DFT results

Crystal	Space group	Method	Heat of formation [eV atom⁻¹]	observed
Co4MnTa	#216	r2SCAN	-0.15	-
Mg2TiO4	P4122	r2SCANh	-3.19	Mg2TiO4 (Fd-3m): formation enthalpy = -2164 kJ/mol (298 K)
InHg2AgS4	#8	HSE06+D3	-0.36	-
Pd2Na	#227	r2SCAN	-0.18	-